First-principles data

[PBEsol] ZrC (#225), sheared along [11-2] on (111), cell otherwise free to relax (remark: the same calculation in r2SCAN missed its lab check; in r2SCAN an instability sets in before the peak): ideal shear strength (first maximum of the true stress) = 50.9 GPa
[RPBE] NbN (#225), (110)[1-10] shear at a constant hydrostatic pressure of 8 GPa, other stress components relaxed, stress and strain relative to the hydrostatic state (remark: not checked against measurements; in r2SCAN the structure is unstable, or nearly so, even before it's strained; earlier instabilities weren't tested): ideal shear strength (first maximum of the true stress) = 26.5 GPa, engineering shear strain γm corresponding to the stress maximum = 17.5 %
[RPBE] Nb (Im-3m), in shear on (110) along [1-10], other stresses relaxed (remark: the same calculation in r2SCAN missed its lab check; in r2SCAN an instability sets in before the peak): ideal shear strength (first maximum of the true stress) = 8.71 GPa